1. orthorhombic ordered CaZn₂Si₀.₅Ge₁.₅ [Amm2, orthorhombic]: r2SCAN average distance from Ge to its 5 nearest neighbors 2.533 angstrom
2. monoclinic ordered SrPdMnSi₀.₅Ge₁.₅ [C2, monoclinic]: PBEsol average distance from Ge to its 5 nearest neighbors 2.526 angstrom, average distance from Si to its 5 nearest neighbors 2.461 angstrom
3. tetragonal PrMn₂Ge₂ [I4/mmm, tetragonal]: PBEsol (remark: doubtful) average distance from Ge to its 5 nearest neighbors 2.453 angstrom